Simulation summary

* cubic AlPdIrHf (F-43m): DFT-HSE06 calculated band-gap energy 0.00 eV
* orthorhombic ZnMg₂As₂ (Ibam): DFT-HSE06 calculated band-gap energy 0.31 eV
* triclinic Bi₂₅O₃₉As (P1): DFT-HSE06 calculated band-gap energy 0.00 eV
* Tl2Cu2MnTe4 (C2/m): DFT-HSE06 calculated band-gap energy 0.00 eV
* tetragonal La₄CaSe₅ (I4/m): DFT-HSE06 calculated band-gap energy 0.00 eV
* tetragonal ZrGaSe (P4/nmm): DFT-r2SCAN calculated band-gap energy 0.00 eV
* cubic Mn₄CuS₈ (F-43m): DFT-HSE06 calculated band-gap energy 0.00 eV
* triclinic C₁₂H₁₄O₃ (P-1): DFT-HSE06 calculated band-gap energy 5.22 eV
* triclinic Li₇P₃S₁₁ (P-1): DFT-r2SCAN calculated band-gap energy 2.99 eV
* monoclinic IrMg₂CuO₆ (P2₁/c): DFT-HSE06 calculated band-gap energy 0.56 eV
* trigonal VMnNaCl₆ (P-31c): DFT-HSE06 calculated band-gap energy 2.50 eV
* triclinic C₁₂H₁₇ClO₃ (P-1): DFT-HSE06 calculated band-gap energy 5.23 eV
* TlCa2AcSe4 (P2/m): DFT-HSE06 calculated band-gap energy 1.25 eV
* Sr2NiScPO3 (P4/nmm): DFT-HSE06 calculated band-gap energy 0.00 eV; vs observed: band gap 0 eV (a metal, no gap)
* NbPOCl8 (Pnma): DFT-HSE06 calculated band-gap energy 3.61 eV
* orthorhombic PuMn₂S₄ (Cmcm): DFT-r2SCAN calculated band-gap energy 0.00 eV
* LaHf2Pd9 (P4/mmm): DFT-r2SCAN calculated band-gap energy 0.00 eV
* rhombohedral TaZr₄Sc₃N₈ (R-3m): DFT-HSE06 calculated band-gap energy 0.00 eV
* monoclinic Cd₂Si₂AsP₃ (C2): GW (G0W0@r2SCAN) calculated band-gap energy 2.03 eV
* CaSnF6 (P312): DFT-r2SCAN calculated band-gap energy 6.57 eV
* hexagonal RuMg₂LiH₇ (P6₃/mmc): DFT-HSE06 calculated band-gap energy 4.55 eV
* tetragonal RuLiAs (P4/nmm): DFT-HSE06 calculated band-gap energy 0.00 eV
* monoclinic SnAgF₅ (C2/c): DFT-HSE06 calculated band-gap energy 3.27 eV
* rhombohedral BiLa₃Na₄S₈ (R-3m): r2SCAN+rVV10 calculated band-gap energy 2.76 eV
* NaPb2GaO6 (R3): DFT-r2SCAN calculated band-gap energy 0.83 eV
* cubic InRuNbMg (F-43m): DFT-HSE06 calculated band-gap energy 1.04 eV
* monoclinic U₂NaRb₃Se₆ (C2/m): DFT-HSE06 calculated band-gap energy 2.16 eV
* tetragonal Mg₂TeSe (I-42d): r2SCAN+rVV10 calculated band-gap energy 3.00 eV
* cubic NiSeS (P2₁3): DFT-HSE06 calculated band-gap energy 1.93 eV
* tetragonal Co₃ZnCa₈Si₈O₂₈ (P-4): r2SCAN+U calculated band-gap energy 3.64 eV
* triclinic Ca₂Fe₂Si₅O₁₅H (P-1): DFT-HSE06 calculated band-gap energy 1.56 eV
* trigonal NbNaRbCl₆ (P-31c): DFT-HSE06 calculated band-gap energy 1.60 eV